First-principles data

Compound  Symmetry  Case  Theory  Remark  Result
4H-silicon carbide  P6₃mc, no. 186  complex formed by a B-on-C substitution and a B-on-Si substitution, polytype 4H, total charge Q = -1, local symmetry Cs  HSE06 at r²SCAN's lattice  -  d_avg(B–C) for the defect B nearest to C (3 C neighbors) 1.697 angstrom; d_avg(B–Si) for the defect B nearest to Si (3 Si neighbors) 1.935 angstrom
H-terminated AlN(0001)-(2×2) with N adatoms  -  reaction CH3(g) + H* → CH4(g) (abstraction by a radical) at a surface N adatom, periodic surface cell, 1.00 nm²  HSE06-D3(BJ)//r²SCAN+rVV10  not checked against measurements; an electron probably moves on adsorption; the surface has already gained unpaired spins  binding energy before reaction (negative if bound) -0.75 eV
amorphous indium gallium zinc oxide with an atomic ratio of In:Ga:Zn = 3:2:1  -  O atom (neighbours Ga at 1.88 Å (which has 4 O), Ga at 2.01 Å (5 O), In at 2.13 Å (5 O), In at 2.45 Å (5 O); 3.39 Å from the defect) at an O vacancy (charge 0; the missing O was bonded to 1 In, 1 Ga and 2 Zn; nearest metals In at 1.7 Å, Zn at 1.9 Å, Zn at 2.2 Å, Ga at 2.6 Å and In at 3.6 Å), broadening = 1 eV, energy calibrated to expt. ZnO peak  r²SCAN with a full core hole  not checked against measurements; a learned potential made the glass; includes a lasting rearrangement of the glass  maximum cross-section σ_max of the 1st of 3 O K-edge absorption peaks 1.25 Mb; X-ray absorption cross-section σ at the 2nd of 3 O K-edge peaks 0.99 Mb; σ_peak (O K-edge XAS, peak 3 of 3) 0.37 Mb
pristine Cu(110)  -  one impact of a neutral 25 eV Ar atom, normal incidence, impact parameters 1.25 Å to top-layer Cu and 1.01 Å to Cu at depth 1.1 Å, slab at 0 K, depth measured from the topmost host atom, positive inward  r²SCAN molecular dynamics  one trajectory, not a mean  rise in potential energy 41.4 fs into the simulation 12.70 eV; rise in potential energy 43.4 fs into the simulation 12.33 eV; rise in potential energy 65 fs into the simulation 10.38 eV; rise in potential energy 83.8 fs into the simulation 10.89 eV; rise in potential energy 117.3 fs into the simulation 13.11 eV; rise in potential energy 133.7 fs into the simulation 13.20 eV